crystal & system & functional & E_strained − E_unstrained [meV atom⁻¹] & mean in-plane normal stress in the tension-positive convention [GPa] \\
\hline
Cr3Si-type Nb3Sb & biaxial ε∥ = -3.6%, (001) plane & CHGNet 0.3.0 (machine-learned potential) & 39.48 & -10.66 \\